rock-salt AsSn [Fm-3m] by r2SCAN+rVV10, quasi-harmonic to first order → mean linear thermal expansion coefficient at 300 K from r2SCAN 17.0 10⁻⁶/K, average linear thermal expansion coefficient from 300 to 1000 K calculated with r2SCAN 17.4 10⁻⁶/K, Grüneisen γ (300 K, r²SCAN) 2.17